DFT results

When LaMoO₄ [I4₁/a, #88] is calculated with BEEF-vdW, the magnetic moment is 0.17 μB per atom.